Simulation summary

In2GaTe2Se (space group Immm), -1.5% uniaxial strain along [010] by DFT-r2SCAN -> unit cell dimension a 4.217 Å, b 6.017 Å, unit-cell edge length c 12.71 Å, theoretical density 6.526 g/cm³, mean nearest-neighbour distance 2.930 Å, shortest bond length from Ga to its first coordination sphere 2.959 Å
orthorhombic Co2PtPd (space group Pmmm, orthorhombic), biaxial ε∥ = -1.5%, (001) plane by DFT-PBEsol -> unit cell dimension a 2.600 Å, b 3.615 Å, unit-cell edge length c 5.338 Å, theoretical density 13.88 g/cm³, mean nearest-neighbour distance 2.593 Å, shortest bond length from Pd to its first coordination sphere 2.600 Å